Task: estimate the DFT-r2SCAN result for Sr3Zn4Si2 (C2/m).
Answer: DOS within ~0.2 eV of E_F 0.446 states/eV per atom

Task: estimate the DFT-HSE06 result for Pd5NiGe4 (Pm) (uniaxial [100] strain of -1.5%).
Answer: DOS within ~0.2 eV of E_F 0.145 states/eV per atom, energy difference ΔE with respect to the unstrained lattice 1.154 meV/atom and tension-positive uniaxial stress -1.365 GPa

Q: What does HSE03 give for MgCdNi4Ga2 (Cmmm)?
A: The DOS within ~0.2 eV of E_F is 0.446 states/eV per atom.

Q: What does DFT-PBEsol give for V2NbCo3 (P4/mmm)?
A: The DOS within ~0.2 eV of E_F is 0.991 states/eV per atom, the spin polarisation in the vicinity of the Fermi level is 39.57 %, the Voigt–Reuss–Hill shear modulus is 71.11 GPa, the VRH-averaged elastic modulus E is 193.0 GPa, the elastic constant C11 is 292.1 GPa and the elastic constant C12 is 157.0 GPa.

Q: What does DFT-PBEsol give for PtNi2Cu3 (Amm2)?
A: The DOS within ~0.2 eV of E_F is 0.709 states/eV per atom.

Task: estimate the DFT-r2SCAN result for Sc5Pt4Sn (P4/mmm) (+2.4% uniaxial strain along [100], other dimensions held).
Answer: DOS within ~0.2 eV of E_F 0.556 states/eV per atom and tension-positive uniaxial stress 2.820 GPa

Task: estimate the TPSS result for TiMoAs2 (Pmc21).
Answer: DOS within ~0.2 eV of E_F 0.444 states/eV per atom

Task: estimate the DFT (LDA) result for SiGe8C (R3m) (remark: doubtful: the k-mesh, or the interpolation on it, may be too coarse).
Answer: DOS within ~0.2 eV of E_F 0.067 states/eV per atom

Q: What does rSCAN give for PdCd (Pm-3m) (on the lattice of PdIn)?
A: The DOS within ~0.2 eV of E_F is 0.392 states/eV per atom.

Q: What does DFT (LDA) give for Cr6O (P-31m)?
A: The DOS within ~0.2 eV of E_F is 1.060 states/eV per atom.

Task: estimate the DFT (LDA) result for LaRu2In2B (P4/mmm).
Answer: DOS within ~0.2 eV of E_F 0.359 states/eV per atom

Q: What does DFT (LDA) give for TaTiCo2 (P4/mmm)?
A: The DOS within ~0.2 eV of E_F is 1.377 states/eV per atom and the avg. Fermi velocity v_F is 3.100 10⁵ m/s.

Q: What does DFT-r2SCAN give for ThCuPO (P4/nmm) (+2% biaxial strain in the (110) plane)?
A: The DOS within ~0.2 eV of E_F is 0.034 states/eV per atom, the energy difference ΔE with respect to the unstrained lattice is 8.817 meV/atom and the average in-plane stress (σ_xx + σ_yy)/2 (tensile > 0) is 4.566 GPa.

Q: What does DFT-HSE06 give for InBi (indium monobismuthide) (P4/mmm)?
A: The DOS within ~0.2 eV of E_F is 0.495 states/eV per atom.

Q: What does DFT-PBEsol give for Ta4AlGa (Cmmm)?
A: The DOS within ~0.2 eV of E_F is 0.888 states/eV per atom.

Q: What does DFT-PBEsol give for CaPdCuGa2 (I-4m2) (at a pressure of 2.5 GPa) (remark: doubtful: it relaxed to a cell whose proportions differ from the given one's by over 8%)?
A: The DOS within ~0.2 eV of E_F is 0.508 states/eV per atom.

Task: estimate the DFT (LDA) result for Ta3Au (Cmmm) (at a pressure of 8 GPa).
Answer: DOS within ~0.2 eV of E_F 0.687 states/eV per atom and avg. Fermi velocity v_F 4.475 10⁵ m/s

Q: What does DFT-PBEsol give for U2IrC2 (I4/mmm)?
A: The DOS within ~0.2 eV of E_F is 1.600 states/eV per atom, the spin polarisation in the vicinity of the Fermi level is 53.17 % and the max. atomic spin moment m_s is 0.571 Bohr magnetons.

Q: What does SOGGA11 give for Mg7Sn (Fm-3m) ((001)-plane biaxial strain: +3%, cell clamped out of plane)?
A: The DOS within ~0.2 eV of E_F is 0.434 states/eV per atom, the energy difference ΔE with respect to the unstrained lattice is 9.748 meV/atom and the average in-plane stress (σ_xx + σ_yy)/2 (tensile > 0) is 2.029 GPa.

Task: estimate the HSE12s+SOC result for LuIrAl (P-62m) (-1.2% equibiaxial strain in (0001)).
Answer: DOS within ~0.2 eV of E_F 0.572 states/eV per atom, energy difference ΔE with respect to the unstrained lattice 1.866 meV/atom and average in-plane stress (σ_xx + σ_yy)/2 (tensile > 0) -1.071 GPa

Q: What does OFR2 give for InGeP (R3m)?
A: The DOS within ~0.2 eV of E_F is 0.295 states/eV per atom, the avg. Fermi velocity v_F is 8.255 10⁵ m/s and the E − E(P63mc) is 9.15 meV/atom.

Q: What does r²SCAN+SOC give for TaNbSn4 (I422) (+3% equibiaxial strain in (110))?
A: The DOS within ~0.2 eV of E_F is 0.584 states/eV per atom.

Task: estimate the HSE12s result for CaAg6Ge2 (P4/mmm) (+1% equibiaxial strain in (001)).
Answer: DOS within ~0.2 eV of E_F 0.235 states/eV per atom, energy difference ΔE with respect to the unstrained lattice 1.085 meV/atom and average in-plane stress (σ_xx + σ_yy)/2 (tensile > 0) 0.777 GPa

Task: estimate the TASK result for Sc2FeCo3 (R-3m) ((0001)-plane biaxial strain: +1.6%, cell clamped out of plane).
Answer: DOS within ~0.2 eV of E_F 0.660 states/eV per atom, spin polarisation in the vicinity of the Fermi level -58.67 % and max. atomic spin moment m_s 2.677 Bohr magnetons